First-principles data

We ran optB88-vdW on the (11-20) surface of BaPtAl2 [R3m] (6.5 Å film) (remark: doubtful) and found that its mean density of states in a window of roughly ±0.2 eV centred on E_F is 0.793 states/eV per atom.
When the (010) face of AgCu6 [Immm] (3.5 Å thick layer) is calculated with HSE (remark: doubtful), the mean density of states in a window of roughly ±0.2 eV centred on E_F is 0.339 states/eV per atom.
When HfTe [P-6m2] is calculated with HSE, the mean density of states in a window of roughly ±0.2 eV centred on E_F is 0.099 states/eV per atom.
We ran HSE on a (110) film of La8PtAu2 (ca. 10 Å thick, in the ordered crystal's own setting, outermost La sites occupied by Lu) and found that its mean density of states in a window of roughly ±0.2 eV centred on E_F is 0.925 states/eV per atom.
We ran r²SCAN on the (10-10) face of TiNi2Si6 [P-3m1] (12.8 Å thick layer) and found that its mean density of states in a window of roughly ±0.2 eV centred on E_F is 0.330 states/eV per atom.
We ran r²SCAN on the (11-20) face of Ba2PtCu [R3m] (6.7 Å thick layer) and found that its mean density of states in a window of roughly ±0.2 eV centred on E_F is 0.639 states/eV per atom.
When a (101) film of ZrTiAg (~10 Å thick, outermost Ag replaced by Zn) is calculated with GGA-PBEsol, the mean density of states in a window of roughly ±0.2 eV centred on E_F is 1.173 states/eV per atom, the spin polarisation in the vicinity of the Fermi level is 4.50 % and the largest atomic spin magnetic moment is 0.557 Bohr magnetons.
We ran r²SCAN on a (001) film of Au3Ag4 (~12 Å thick) (remark: doubtful) and found that its mean density of states in a window of roughly ±0.2 eV centred on E_F is 0.238 states/eV per atom.
When the (001) surface of RhSn4 [I41/acd] (17.4 Å film) is calculated with r²SCAN (remark: doubtful), the mean density of states in a window of roughly ±0.2 eV centred on E_F is 0.269 states/eV per atom.
We ran r²SCAN on Sr2InSn [Fm-3m] and found that its mean density of states in a window of roughly ±0.2 eV centred on E_F is 0.635 states/eV per atom and its mean magnitude of the group velocity on the Fermi surface is 6.639 10⁵ m/s.
We ran GGA-PBEsol on the (010) surface of Y2CoMnO6 [P21/c] (11.1 Å film) and found that its mean density of states in a window of roughly ±0.2 eV centred on E_F is 0.291 states/eV per atom, its spin polarisation in the vicinity of the Fermi level is -20.43 % and its largest atomic spin magnetic moment is 2.949 Bohr magnetons.
When ScPdP [P-62m] is calculated with r2SCAN-L, the mean density of states in a window of roughly ±0.2 eV centred on E_F is 0.155 states/eV per atom.